Simulation summary

We ran r2SCAN+rVV10 on C7H13N3O3 in P2_1 and found that its 2p orbital population per C atom (occupied states) is 2.5, its barycentre of the filled part of the C 2p band referenced to the valence band edge Ev is -4.83 eV, its 1s orbital population per H atom (occupied states) is 0.6, its barycentre of the filled part of the H 1s band referenced to the valence band edge Ev is -5.29 eV, its 2p orbital population per O atom (occupied states) is 4.7 and its barycentre of the filled part of the O 2p band referenced to the valence band edge Ev is -2.55 eV.
We ran DFT-r2SCAN on Ga2RhCa in Cmcm and found that its 4d orbital population per Rh atom (occupied states) is 8.5, its centre of gravity of the occupied Rh 4d states with respect to the Fermi energy is -2.51 eV, its 4s orbital population per Ga atom (occupied states) is 1.2, its centre of gravity of the occupied Ga 4s states with respect to the Fermi energy is -6.47 eV, its 4p orbital population per Ga atom (occupied states) is 2.3 and its centre of gravity of the occupied Ga 4p states with respect to the Fermi energy is -2.81 eV.
We ran DFT-r2SCAN on Ag3PdSr2 in Pmm2 and found that its 4d orbital population per Pd atom (occupied states) is 9.7, its centre of gravity of the occupied Pd 4d states with respect to the Fermi energy is -2.24 eV, its 4d orbital population per Ag atom (occupied states) is 9.9 and its centre of gravity of the occupied Ag 4d states with respect to the Fermi energy is -4.84 eV.
When HgK2Si4O10 in P-1 is calculated with DFT-r2SCAN, the 3p orbital population per K atom (occupied states) is 6.0, the barycentre of the filled part of the K 3p band referenced to the valence band edge Ev is -11.49 eV, the 5d orbital population per Hg atom (occupied states) is 9.8, the barycentre of the filled part of the Hg 5d band referenced to the valence band edge Ev is -4.53 eV, the 3p orbital population per Si atom (occupied states) is 0.9 and the barycentre of the filled part of the Si 3p band referenced to the valence band edge Ev is -5.13 eV.
We ran DFT-r2SCAN on Cs2RbMnH6 in I4/mmm and found that its 5p orbital population per Cs atom (occupied states) is 6.0, its barycentre of the filled part of the Cs 5p band referenced to the valence band edge Ev is -10.15 eV, its 4p orbital population per Rb atom (occupied states) is 6.0, its barycentre of the filled part of the Rb 4p band referenced to the valence band edge Ev is -13.08 eV, its 3d orbital population per Mn atom (occupied states) is 5.3 and its barycentre of the filled part of the Mn 3d band referenced to the valence band edge Ev is -4.06 eV.
We ran DFT-r2SCAN on TiFeCuAl in F-43m and found that its 3p orbital population per Al atom (occupied states) is 2.8 and its centre of gravity of the occupied Al 3p states with respect to the Fermi energy is -3.25 eV.
When C20H20Cl4CuN14 in P-1 is calculated with r2SCAN+rVV10, the 1s orbital population per H atom (occupied states) is 0.6, the barycentre of the filled part of the H 1s band referenced to the valence band edge Ev is -6.14 eV, the 3p orbital population per Cl atom (occupied states) is 5.3 and the barycentre of the filled part of the Cl 3p band referenced to the valence band edge Ev is -2.51 eV.
We ran DFT-r2SCAN on Sn2In2Rh3 in R-3m and found that its 4d orbital population per Rh atom (occupied states) is 8.5, its centre of gravity of the occupied Rh 4d states with respect to the Fermi energy is -2.78 eV, its 5s orbital population per In atom (occupied states) is 1.0, its centre of gravity of the occupied In 5s states with respect to the Fermi energy is -6.48 eV, its 5p orbital population per In atom (occupied states) is 2.0 and its centre of gravity of the occupied In 5p states with respect to the Fermi energy is -3.92 eV.
We ran r2SCAN+U+rVV10 on Mn2Cs2Cl7 in Cmmm and found that its 5p orbital population per Cs atom (occupied states) is 6.0, its centre of gravity of the occupied Cs 5p states with respect to the Fermi energy is -7.33 eV, its 3d orbital population per Mn atom (occupied states) is 5.1, its centre of gravity of the occupied Mn 3d states with respect to the Fermi energy is -3.89 eV, its 3p orbital population per Cl atom (occupied states) is 5.6 and its centre of gravity of the occupied Cl 3p states with respect to the Fermi energy is -2.48 eV.
We ran DFT-r2SCAN on Mg3BaGe2 in C2/m and found that its 5p orbital population per Ba atom (occupied states) is 6.0, its centre of gravity of the occupied Ba 5p states with respect to the Fermi energy is -13.54 eV, its 4s orbital population per Ge atom (occupied states) is 1.7, its centre of gravity of the occupied Ge 4s states with respect to the Fermi energy is -8.06 eV, its 4p orbital population per Ge atom (occupied states) is 4.3 and its centre of gravity of the occupied Ge 4p states with respect to the Fermi energy is -1.86 eV.
We ran DFT-r2SCAN on AgPdYCa in F-43m and found that its 4d orbital population per Y atom (occupied states) is 2.2, its centre of gravity of the occupied Y 4d states with respect to the Fermi energy is -1.90 eV, its 4d orbital population per Pd atom (occupied states) is 9.5, its centre of gravity of the occupied Pd 4d states with respect to the Fermi energy is -3.02 eV, its 4d orbital population per Ag atom (occupied states) is 9.8 and its centre of gravity of the occupied Ag 4d states with respect to the Fermi energy is -5.35 eV.
We ran DFT-r2SCAN on FeZr2 in C2/m and found that its 4d orbital population per Zr atom (occupied states) is 3.1, its centre of gravity of the occupied Zr 4d states with respect to the Fermi energy is -1.67 eV, its 3d orbital population per Fe atom (occupied states) is 6.9 and its centre of gravity of the occupied Fe 3d states with respect to the Fermi energy is -1.96 eV.